With DFT-HSE06, we obtain for Cs2TaBr6 (space group Fm-3m) an electronic density of states near the Fermi level (within about 0.4 eV) of 0.767 states/eV per atom.
Calculations on a neutral gold antisite on the gallium site in Au6Cu2Ga (space group C2/m) (supercell of 36 atoms) with DFT-HSE06 yield an electronic density of states near the Fermi level (within about 0.4 eV) of 0.232 states/eV per atom.
With DFT-r2SCAN, we obtain for Mo substituting for Nb in Ta2NbSb (space group P42/mmc) (1 in 8) an electronic density of states near the Fermi level (within about 0.4 eV) of 0.428 states/eV per atom.
With DFT-r2SCAN, we obtain for a zinc substitutional on cobalt in RuFeCoGa (space group F-43m) (x_Zn = 12.5%) an electronic density of states near the Fermi level (within about 0.4 eV) of 0.452 states/eV per atom, a spin polarization ratio near the Fermi energy of -13.22 %, a cell spin magnetic moment of 36.48 Bohr magnetons and a largest on-site spin moment of 3.059 Bohr magnetons.
With vdW-DF3-opt2, we obtain for Si11C (space group P-4m2) an electronic density of states near the Fermi level (within about 0.4 eV) of 0.062 states/eV per atom.
Calculations on Co2Cu2Al3 (space group Cm) with DFT-HSE06 yield an electronic density of states near the Fermi level (within about 0.4 eV) of 0.191 states/eV per atom, a spin polarization ratio near the Fermi energy of -2.29 % and a largest on-site spin moment of 1.818 Bohr magnetons.
Calculations on Ni3Au2CuSn6 (space group P-31m) with DFT-PBEsol yield an electronic density of states near the Fermi level (within about 0.4 eV) of 0.431 states/eV per atom, an isotropic shear modulus μ (Hill approximation) of 42.85 GPa, a VRH-averaged elastic modulus E of 114.1 GPa, an elastic constant C11 of 154.2 GPa, an elastic constant C12 of 92.48 GPa and an elastic constant C13 of 85.99 GPa.
Calculations on Ni substituting for Pd (site 1 of 2) in Pd2In (space group Pnma) (1 in 16) with DFT-r2SCAN yield an electronic density of states near the Fermi level (within about 0.4 eV) of 0.400 states/eV per atom.
Calculations on MnAl3 (space group P42/mnm) with DFT-r2SCAN yield an electronic density of states near the Fermi level (within about 0.4 eV) of 0.198 states/eV per atom, a spin polarization ratio near the Fermi energy of 35.31 % and a largest on-site spin moment of 1.146 Bohr magnetons.
Calculations on Ge substituting for Cu (site 2 of 2) in BaCu3O4 (space group Cmmm) (1 in 12) with DFT-PBEsol (remark: doubtful: the moment doesn't fit the electron count, so bands are partly filled on this k-mesh) yield an electronic density of states near the Fermi level (within about 0.4 eV) of 0.289 states/eV per atom, a spin polarization ratio near the Fermi energy of -4.10 %, a cell spin magnetic moment of 2.012 Bohr magnetons and a largest on-site spin moment of 0.413 Bohr magnetons.
Calculations on a neutral zirconium antisite on the niobium site in Zr3Nb2Ge3 (space group P63/mcm) (supercell of 32 atoms) with rMS-RPBEl yield an electronic density of states near the Fermi level (within about 0.4 eV) of 0.560 states/eV per atom.
With DFT-PBEsol, we obtain for HfIrRh2 (space group P4/mmm) an electronic density of states near the Fermi level (within about 0.4 eV) of 0.846 states/eV per atom.
With vdW-DF2, we obtain for a gallium substitutional on gold in Ba2AuZn3 (space group Fmmm) (substitution level 1/4) an electronic density of states near the Fermi level (within about 0.4 eV) of 0.733 states/eV per atom.
Calculations on a neutral tin antisite on the copper site in PdCuSn (space group I4/mmm) (supercell of 30 atoms) with DFT-HSE06 yield an electronic density of states near the Fermi level (within about 0.4 eV) of 0.260 states/eV per atom.
With DFT-HSE06, we obtain for TiMoCo6 (space group P4/mmm) an electronic density of states near the Fermi level (within about 0.4 eV) of 0.380 states/eV per atom.
With r2SCAN+rVV10, we obtain for a cobalt substitutional on copper (next to 8 Al and 2 Ru) in RuIrCu2Al8 (space group P422) (substitution level 1/8) an electronic density of states near the Fermi level (within about 0.4 eV) of 0.410 states/eV per atom.
With DFT (LDA), we obtain for Cu substituting for Ag in AuAg2 (space group I4/mmm) (1 in 18) an electronic density of states near the Fermi level (within about 0.4 eV) of 0.273 states/eV per atom.
Calculations on a neutral palladium antisite on the bismuth site in Ca2Pd3Bi (space group R-3m) (supercell of 24 atoms) with r2SCAN+rVV10 yield an electronic density of states near the Fermi level (within about 0.4 eV) of 0.398 states/eV per atom.
With r2SCAN+SOC, we obtain for a neutral calcium interstitial in CaRuPtSi2 (space group I-4m2) (supercell of 25 atoms) an electronic density of states near the Fermi level (within about 0.4 eV) of 0.313 states/eV per atom.
With DFT-r2SCAN, we obtain for a tin substitutional on zirconium (next to 2 C and 4 N) in Hf3Zr3CN3 (space group P1) (substitution level 1/9) an electronic density of states near the Fermi level (within about 0.4 eV) of 0.447 states/eV per atom.
Calculations on a neutral hafnium vacancy defect in Hf2Zr5C7 (space group R-3m) (supercell of 42 atoms) with mBEEF yield an electronic density of states near the Fermi level (within about 0.4 eV) of 0.256 states/eV per atom.
Calculations on a magnesium substitutional on indium in Ti5In3 (space group P63/mcm) (substitution level 1/12) with rMS-RPBEl yield an electronic density of states near the Fermi level (within about 0.4 eV) of 1.200 states/eV per atom.
Calculations on Cu2Ag2Al3 (space group P1) with SOGGA yield an electronic density of states near the Fermi level (within about 0.4 eV) of 0.285 states/eV per atom and a ΔH_mix relative to Ag4Al3 (R3) and Cu4Al3 (R3) of 25.12 meV/atom.
Calculations on a neutral silver vacancy defect (site 4 of 5) in MgAg12Sn3 (space group P4/mmm) (supercell of 32 atoms) with r2SCAN-L yield an electronic density of states near the Fermi level (within about 0.4 eV) of 0.331 states/eV per atom.